DFT results

AgB2S4O16 (P-1), (100) surface, ending in O over SO2 by r2SCAN meta-GGA => local moment on the silver atoms nearest the surface 0.52 Bohr magnetons
perovskite CaFeO<sub>3</sub> (001) surface (#62), terminated by 2 O over O by r2SCAN meta-GGA => local moment on the iron atoms nearest the surface 2.86 Bohr magnetons
A15 V3Ga (Pm-3n), (111) surface, ending in half a plane of Ga over 3 V by r2SCAN meta-GGA => local moment on the vanadium atoms nearest the surface 1.93 Bohr magnetons
HfMnSi (001) surface (#62), terminated by Hf over Si by r2SCAN meta-GGA => local moment on the manganese atoms nearest the surface 3.59 Bohr magnetons
CoC<sub>2</sub>O<sub>4</sub>·2H<sub>2</sub>O (100) surface (#15), terminated by H over O by r²SCAN+U+rVV10 => local moment on the cobalt atoms nearest the surface 2.63 Bohr magnetons
CoMnS<sub>2</sub> (001) surface (#115), terminated by S over CoMn by r²SCAN+rVV10 => local moment on the cobalt atoms nearest the surface 2.04 Bohr magnetons, local moment on the manganese atoms nearest the surface 3.83 Bohr magnetons
Cu2Sb-type MnAlGe (001) surface, terminated by Al over Ge by r2SCAN meta-GGA => local moment on the manganese atoms nearest the surface 3.25 Bohr magnetons
paraelectric hexagonal YMnO<sub>3</sub> (11-20) surface (#194), terminated by YMnO<sub>3</sub> over YMnO<sub>3</sub> by r²SCAN+U => local moment on the manganese atoms nearest the surface 3.15 Bohr magnetons
CaCu2O3 (Pmmn), (110) surface, ending in half a plane of O over Cu, O and Ca by r2SCAN meta-GGA => local moment on the copper atoms nearest the surface 0.35 Bohr magnetons
Pd<sub>3</sub>Pt<sub>2</sub>Ag (100) surface (#123), terminated by a half layer of Pt<sub>2</sub>Ag over 3 Pd by r2SCAN meta-GGA => local moment on the palladium atoms nearest the surface 0.00 Bohr magnetons
SrOsO3 (Pnma), (001) surface, ending in 2 O over O by r2SCAN meta-GGA => local moment on the osmium atoms nearest the surface 0.50 Bohr magnetons
Ni<sub>3</sub>Fe<sub>4</sub>(PO<sub>4</sub>)<sub>6</sub> (01-1) surface (#2), terminated by O (out of NiO<sub>2</sub>) over NiO (out of NiO<sub>2</sub>) and PO<sub>2</sub> by r²SCAN+U => local moment on the nickel atoms nearest the surface 1.69 Bohr magnetons, local moment on the iron atoms nearest the surface 3.79 Bohr magnetons